We ran r²SCAN+U on Ba2MnMoO6 (space group No. 166) and found that its conduction-band effective mass parallel to the ab plane is 1.8 mₑ and its me* along c is 1.9 mₑ.
We ran r2SCAN on Hf2Ir2BiSb (space group Pm) and found that its effective mass of electrons is 0.12 mₑ.
When Bi3GaSe6 (space group No. 36) is calculated with r²SCAN+rVV10, the formation energy per atom is -0.4 eV per atom.
When CuNi5Te8 (space group No. 216) is calculated with r2SCAN, the unscreened free-carrier plasma energy ħω_p is 3.49 eV, the lowest plasmon excitation energy is 17.64 eV, the plasmonic figure of merit −ε′/ε″ at 633 nm is 0.30, the solar absorptance αs (opaque) is 39 %, the visible light transmittance of a 10 nm film is 33 % and the interband ε2 averaged over 800–2500 nm is 39.
We ran r²SCAN+SOC on SrCoN3 (space group No. 12) and found that its local orbital moment on Co with [1 0.02 −0.63] as the spin quantisation axis is 0.027 Bohr magnetons and its Co orbital magnetic moment (spin quantization axis along b) is 0.021 Bohr magnetons.
When Sr2CeNpS6 (space group No. 14) is calculated with r²SCAN+rVV10, the magnetic moment at the Ce site is 0.05 Bohr magnetons and the magnetic moment at the Np site is 2.89 Bohr magnetons.
We ran r2SCAN on RhPd2Sb6 (space group No. 162) and found that its real part ε1 of the complex permittivity for 633 nm light is -0.95 and its imaginary permittivity ε″ at 633 nm is 33.
When Ti2AgAu (space group P4mm) is calculated with r2SCAN, the cell volume per atom is 17 Å³/atom.
When Ca3O2(SO4) (space group No. 36) is calculated with r2SCAN, the electric field gradient (EFG) Vzz at sulfur nuclei is 1.35 ×10²¹ V/m², the asymmetry parameter η of the S EFG tensor is 0.13, the S NQCC (absolute value) is 2.27 MHz and the highest nuclear quadrupole resonance frequency of sulfur is 1.14 MHz.
We ran r2SCAN on TiRhPdAu (space group No. 47) and found that its occupation n_5d per Au atom is 9.6 and its occupied Au 5d band centre relative to EF is -5.60 eV.
When Na3Sr7Pt2 (space group Cmmm) is calculated with r2SCAN, the DOS(EF) (with SOC) is 0.48 per eV per atom.
When K2CaSi4O10 (space group No. 2) is calculated with r2SCAN, the average Bader volume of K is 20.7 Å3, the average Bader volume of Ca is 13.1 Å3, the average Bader volume of Si is 2.8 Å3 and the average Bader volume of O is 18.7 Å3.
We ran r²SCAN+rVV10 on C12H9BrN2O (space group No. 2) and found that its electric field gradient (EFG) Vzz at oxygen nuclei is -15.4 ×10²¹ V/m², its asymmetry parameter η of the O EFG tensor is 0.17, its O NQCC (absolute value) is 9.56 MHz, its highest nuclear quadrupole resonance frequency of oxygen is 2.85 MHz, its electric field gradient (EFG) Vzz at bromine nuclei is 72.2 ×10²¹ V/m² and its asymmetry parameter η of the Br EFG tensor is 0.06.
When Ti2FePd (space group No. 123) is calculated with r2SCAN, the formation energy per atom is -0.4 eV per atom.
We ran r²SCAN+U on CaGa2MoO6 (space group C2/c) and found that its distance to the convex hull is 57 meV atom⁻¹ and its density ρ is 4.99 g cm⁻³.
We ran r2SCAN on Ba2Pt2InSn3 (space group No. 8) and found that its DOS(EF) (with SOC) is 0.38 per eV per atom.